formula  theory  remark  material density [g cm⁻³]  elastic modulus [GPa]  average atomic coordination  avg. bond length [Å]  energy of formation [eV per atom]
melt-quenched amorphous AgGeTeSe (atomic ratio Ag:Ge:Te:Se = 6:22:29:43)  r2SCAN+rVV10  a learned potential made the glass  5.024  19.8  2.81  2.555  -0.0637